DFT results

Crystal  Symmetry  Case  Theory  Remark  Result
AgCoSi2  Pmc21  -3% biaxial strain in the (100) plane  DFT (PBEsol)  -  density of states within about 0.2 eV of the Fermi level 0.348 states/eV per atom; energy relative to the unstrained cell 10.94 meV/atom
PbSi2N4  I-42d  -  GFN1-xTB (tight binding)  doubtful  hole mass (harmonic mean over directions) 1.888 m_e
In4BAsSb4  R-3m  -  DFT-LDA  -  density of states within about 0.2 eV of the Fermi level 0.498 states/eV per atom
Ni2CoFe2  R-3m  -  MACE-MPA-0 (machine-learned potential)  -  bulk modulus 181 GPa
ordered GaP0.2As0.8  R3m  +0.5% biaxial strain in the (0001) plane  PET-OMat-S (machine-learned potential)  -  energy relative to the unstrained cell 0.566 meV/atom; mean in-plane stress, positive in tension 0.747 GPa
bismuth sulfide (Bi2S3)  R-3m  -  DFT-LDA  without LO-TO splitting  highest zone-center phonon 272 cm-1
GaIn3Se3S  P3m1  at 4 GPa  PBE+D3(BJ)  -  lowest optical phonon at the zone centre (negative if imaginary) 31.02 cm⁻¹
GeSi2N4  Pm  -3% uniaxial strain along [001]  DFT (PBE)  -  hole mass (harmonic mean over directions) 1.190 m_e; energy relative to the unstrained cell 8.464 meV/atom; uniaxial stress, positive in tension -7.460 GPa
lutetium oxychloride (LuOCl)  P4/nmm  -  HSE06@PBE  -  computed smallest direct gap 6.771 eV
H2PbFe2As2O10  C2/m  -  revPBE  doubtful: it includes the strain energy of another functional's geometry  formation energy -1.0 eV/atom
ordered Sn0.3Ge0.6Si0.1  R3m  -  DFT (PBEsol)  -  density of states within about 0.2 eV of the Fermi level 0.052 states/eV per atom
WMoO5  Amm2  -  vdW-DF-cx  doubtful: it includes the strain energy of another functional's geometry  formation energy -2.1 eV/atom
Au3Ir3Mn2  P-4m2  on the lattice of Mn2Co3Au3  DFT (PBE)  -  density of states within about 0.2 eV of the Fermi level 0.758 states/eV per atom; spin polarisation near the Fermi level 42.74 %; largest spin moment on one atom 3.844 μB
Heusler AlFe2Mn  Fm-3m  -  DFT (PBEsol)  not the ground state; doubtful  density of states within about 0.2 eV of the Fermi level 0.450 states/eV per atom; spin polarisation near the Fermi level 82.87 %
CrCoS2Br2  -  2D slab  AM05  -  magnetic moment 0.5 μB/atom
ZrSi2O6  C222  +2% uniaxial strain along [100]  DFT (PBE)  doubtful  hole mass (harmonic mean over directions) 2.442 m_e